Calculated properties

According to r2SCAN+rVV10, Mg3Se2S in Cc has an elastic stiffness constant C46 of -8.3 GPa.